DFT results

[DFT-PBEsol] MgCd2HgTe4 in Cm, -2.4% uniaxial strain along [001]: reciprocal of the direction-averaged inverse hole effective mass = 0.163 mₑ, strain energy per atom = 2.394 meV/atom, uniaxial stress σ (positive in tension) = -0.881 GPa